formula & space group & theory & result \\
\hline
MgIrZnSi & P6₃mc & r2SCAN meta-GGA & nearest neighbours (Ir–Si) 2.37 Å; nearest neighbours (Mg–Zn) 2.71 Å \\
LaIrIn₂Te & P4/mmm & r2SCAN+rVV10 & nearest neighbours (Ir–In) 2.57 Å; nearest neighbours (La–Ir) 2.72 Å; nearest neighbours (La–Te) 3.63 Å \\